Formula & Symmetry & Method & Energy of formation [eV/atom] & measured \\
\hline
h-BN-type zinc oxide & P63/mmc & HSEsol & -1.5 & ZnO (wurtzite, P63mc): formation enthalpy -350.5 kJ/mol, or -1.816 eV/atom (298.15 K) \\